* Au2 Nb1 Ta1 Zr1 (Cmcm, no. 63): r2SCAN mean distance from Zr to its 14 nearest neighbours 3.085 Å